{"compound": "monoclinic Rb2TlLaCl6", "space_group": "P21/c", "method": "r²SCAN+rVV10", "field gradient Vzz (La) [×10²¹ V/m²]": -1.74, "field gradient's asymmetry (La)": 0.75, "quadrupole coupling size (La) [MHz]": 8.67, "highest NQR line (La) [MHz]": 1.75}
{"compound": "orthorhombic Ca2Rh2In", "space_group": "Immm", "method": "DFT-r2SCAN", "field gradient Vzz (Ca) [×10²¹ V/m²]": -2.74, "field gradient's asymmetry (Ca)": 0.51, "quadrupole coupling size (Ca) [MHz]": 2.70, "highest NQR line (Ca) [MHz]": 0.563, "field gradient Vzz (Rh) [×10²¹ V/m²]": -6.60, "field gradient's asymmetry (Rh)": 0.08}
{"compound": "Sr2GaSi3", "space_group": "Fmmm", "method": "DFT-r2SCAN", "field gradient Vzz (Ga) [×10²¹ V/m²]": -1.31, "field gradient's asymmetry (Ga)": 0.10, "quadrupole coupling size (Ga) [MHz]": 5.42, "highest NQR line (Ga) [MHz]": 2.71}
{"compound": "rhombohedral BaPdCuSi", "space_group": "R3m", "method": "DFT-r2SCAN", "field gradient Vzz (Ba) [×10²¹ V/m²]": -18.9, "field gradient's asymmetry (Ba)": 0.00, "quadrupole coupling size (Ba) [MHz]": 108, "highest NQR line (Ba) [MHz]": 53.9, "field gradient Vzz (Pd) [×10²¹ V/m²]": 11.5, "field gradient's asymmetry (Pd)": 0.00}
{"compound": "MgPt6Zn5", "space_group": "Immm", "method": "DFT-r2SCAN", "field gradient Vzz (Mg) [×10²¹ V/m²]": -0.78, "field gradient's asymmetry (Mg)": 0.10, "quadrupole coupling size (Mg) [MHz]": 3.74, "highest NQR line (Mg) [MHz]": 1.12}
{"compound": "triclinic C22H24O2", "space_group": "P-1", "method": "r²SCAN+rVV10", "field gradient Vzz (O) [×10²¹ V/m²]": -17.9, "field gradient's asymmetry (O)": 0.24, "quadrupole coupling size (O) [MHz]": 11.1, "highest NQR line (O) [MHz]": 3.29}
{"compound": "triclinic C30H32N4O2S2", "space_group": "P-1", "method": "r²SCAN+rVV10", "field gradient Vzz (O) [×10²¹ V/m²]": 16.1, "field gradient's asymmetry (O)": 0.38, "quadrupole coupling size (O) [MHz]": 9.94, "highest NQR line (O) [MHz]": 2.91, "field gradient Vzz (S) [×10²¹ V/m²]": 20.3, "field gradient's asymmetry (S)": 0.82}
{"compound": "Y2Cu3Ga", "space_group": "Fmmm", "method": "DFT-r2SCAN", "field gradient Vzz (Ga) [×10²¹ V/m²]": 6.46, "field gradient's asymmetry (Ga)": 0.17, "quadrupole coupling size (Ga) [MHz]": 26.7, "highest NQR line (Ga) [MHz]": 13.4}
{"compound": "monoclinic TlNiO3", "space_group": "P21/c", "method": "r²SCAN+U", "field gradient Vzz (Tl) [×10²¹ V/m²]": -15.1, "field gradient's asymmetry (Tl)": 0.34}
{"compound": "tetragonal SrCaCuO2Cl2", "space_group": "I4mm", "method": "r²SCAN+U", "field gradient Vzz (Sr) [×10²¹ V/m²]": -0.60, "field gradient's asymmetry (Sr)": 0.00, "quadrupole coupling size (Sr) [MHz]": 4.45, "highest NQR line (Sr) [MHz]": 0.742, "field gradient Vzz (Ca) [×10²¹ V/m²]": 0.76, "field gradient's asymmetry (Ca)": 0.00}
{"compound": "tetragonal La2PdPt3Ge4", "space_group": "P-4m2", "method": "DFT-r2SCAN", "field gradient Vzz (La) [×10²¹ V/m²]": 2.86, "field gradient's asymmetry (La)": 0.54, "quadrupole coupling size (La) [MHz]": 14.2, "highest NQR line (La) [MHz]": 2.96, "field gradient Vzz (Pd) [×10²¹ V/m²]": 3.67, "field gradient's asymmetry (Pd)": 0.00}
{"compound": "hexagonal CaPd2", "space_group": "P63/mmc", "method": "DFT-r2SCAN", "field gradient Vzz (Ca) [×10²¹ V/m²]": -0.12, "field gradient's asymmetry (Ca)": 0.00, "quadrupole coupling size (Ca) [MHz]": 0.118, "highest NQR line (Ca) [MHz]": 0.025}
{"compound": "YZn2Ge", "space_group": "P4/mmm", "method": "DFT-r2SCAN", "field gradient Vzz (Y) [×10²¹ V/m²]": 2.08, "field gradient's asymmetry (Y)": 0.00, "field gradient Vzz (Zn) [×10²¹ V/m²]": -2.36, "field gradient's asymmetry (Zn)": 0.98, "quadrupole coupling size (Zn) [MHz]": 6.98, "highest NQR line (Zn) [MHz]": 1.85}
{"compound": "Pu2C3-type La2C3", "method": "DFT-r2SCAN", "field gradient Vzz (La) [×10²¹ V/m²]": -8.88, "field gradient's asymmetry (La)": 0.00, "quadrupole coupling size (La) [MHz]": 44.2, "highest NQR line (La) [MHz]": 9.48, "field gradient Vzz (C) [×10²¹ V/m²]": -4.67, "field gradient's asymmetry (C)": 0.14}
{"compound": "orthorhombic HfGaSn", "space_group": "Cmcm", "method": "DFT-r2SCAN", "field gradient Vzz (Hf) [×10²¹ V/m²]": -7.08, "field gradient's asymmetry (Hf)": 0.44, "quadrupole coupling size (Hf) [MHz]": 577, "highest NQR line (Hf) [MHz]": 121, "field gradient Vzz (Ga) [×10²¹ V/m²]": 6.56, "field gradient's asymmetry (Ga)": 0.63}
{"compound": "monoclinic BaTeF", "space_group": "C2/m", "method": "r²SCAN+rVV10", "field gradient Vzz (Ba) [×10²¹ V/m²]": 7.65, "field gradient's asymmetry (Ba)": 0.70, "quadrupole coupling size (Ba) [MHz]": 43.6, "highest NQR line (Ba) [MHz]": 23.5, "field gradient Vzz (Te) [×10²¹ V/m²]": 84.9, "field gradient's asymmetry (Te)": 0.12}
{"compound": "HfP2O6F2", "space_group": "P-3m1", "method": "r²SCAN+rVV10", "field gradient Vzz (O) [×10²¹ V/m²]": 9.71, "field gradient's asymmetry (O)": 0.15, "quadrupole coupling size (O) [MHz]": 6.01, "highest NQR line (O) [MHz]": 1.79, "field gradient Vzz (F) [×10²¹ V/m²]": 17.1, "field gradient's asymmetry (F)": 0.00}
{"compound": "monoclinic CsC3ON3", "space_group": "P21/c", "method": "DFT-r2SCAN", "field gradient Vzz (Cs) [×10²¹ V/m²]": 3.73, "field gradient's asymmetry (Cs)": 0.42, "quadrupole coupling size (Cs) [MHz]": 0.309, "highest NQR line (Cs) [MHz]": 0.065, "field gradient Vzz (O) [×10²¹ V/m²]": -22.8, "field gradient's asymmetry (O)": 0.51}
{"compound": "CaNiRuGe2", "space_group": "I-4m2", "method": "DFT-r2SCAN", "field gradient Vzz (Ge) [×10²¹ V/m²]": -7.17, "field gradient's asymmetry (Ge)": 0.61, "quadrupole coupling size (Ge) [MHz]": 34.0, "highest NQR line (Ge) [MHz]": 5.49}
{"compound": "trigonal Fr3H2I", "space_group": "P-3m1", "method": "r²SCAN+rVV10", "field gradient Vzz (H) [×10²¹ V/m²]": -0.019, "field gradient's asymmetry (H)": 0.00, "quadrupole coupling size (H) [MHz]": 0.0013, "highest NQR line (H) [MHz]": 0.001, "field gradient Vzz (I) [×10²¹ V/m²]": 6.48, "field gradient's asymmetry (I)": 0.00}
{"compound": "monoclinic SbAs2", "space_group": "C2/m", "method": "r²SCAN+rVV10", "field gradient Vzz (Sb) [×10²¹ V/m²]": -13.2, "field gradient's asymmetry (Sb)": 0.70, "quadrupole coupling size (Sb) [MHz]": 173, "highest NQR line (Sb) [MHz]": 48.1}
{"compound": "α-(O2)AuF6", "method": "r²SCAN+rVV10", "field gradient Vzz (O) [×10²¹ V/m²]": -16.9, "field gradient's asymmetry (O)": 0.37, "quadrupole coupling size (O) [MHz]": 10.4, "highest NQR line (O) [MHz]": 3.05}
{"compound": "CaMgIr4", "space_group": "F-43m", "method": "DFT-r2SCAN", "field gradient Vzz (Ca) [×10²¹ V/m²]": 0.00, "field gradient Vzz (Mg) [×10²¹ V/m²]": 0.00}
{"compound": "Y2NiPt3Ga2", "space_group": "P3m1", "method": "DFT-r2SCAN", "field gradient Vzz (Ni) [×10²¹ V/m²]": -2.83, "field gradient's asymmetry (Ni)": 0.00, "quadrupole coupling size (Ni) [MHz]": 11.1, "highest NQR line (Ni) [MHz]": 5.55}